DFT results

double perovskite La2MgGeO6, (11-20)-oriented surface by band alignment (HSE06, as a correction to r2SCAN) => barrier height for electron injection from GaN (HSE06) 1.92 eV, hole barrier height Φh from GaN (HSE06) 1.00 eV, HSE06 limiting barrier height from GaN at the most stable surface 1.00 eV
triclinic strontium diphosphate (P-1), (001)-oriented surface, against: GaN by band alignment (HSE06, as a correction to r2SCAN) (remark: from the mean of two faces 0.4 eV apart) => barrier height for electron injection from GaN (HSE06) 3.15 eV, hole barrier height Φh from GaN (HSE06) 0.67 eV, HSE06 limiting barrier height from GaN at the most stable surface 0.67 eV